| Compound | Space group | Case | Functional | Result |
|---|---|---|---|---|
| AgIO$_{6}$Sr$_{2}$ | Fm$\bar{3}$m | keeping the Ba$_{2}$AgO$_{6}$I lattice | DFT-PBEsol | theoretical energy band gap 0.00 eV |
| Y2AlBN4 | Cm | - | rev-vdW-DF2 | theoretical lowest direct bandgap 2.156 eV |